Computed values

* copper tantalum oxide CuTa₂O₆ (P1, No. 1), He at an interstitial site: DFT (r2SCAN) (remark: in a cell of 18 atoms) interstitial helium binding energy -0.37 eV, relaxation volume Ω_rel of an interstitial helium atom 3.8 Å^3
* cobalt beryllium silicide CoBe₄Si (F4̄3m, No. 216): DFT (r2SCAN) crystallographic density Dx 4.08 g cm⁻³, decomposition energy ΔEd (compound minus competing phases) 24 meV/atom, atomization energy per atom 4.25 eV atom⁻¹, electronic density of states at the Fermi level N(EF) 0.27 per eV per atom
* Mo₃In intermetallic (Pm3̄n, No. 223), (211) facet: DFT (r2SCAN) electron work function 4.29 eV
* Cu5InSi2Se8 (P1): r²SCANh average volume per atom 21.6 Å³ per atom